DFT results

Hf3TiSe8 (space group P1) was studied in GGA-PBEsol, where its excess enthalpy over a mechanical mixture of Pca21 HfSe₂ and Pca21 TiSe₂ equals 8.423 meV atom⁻¹.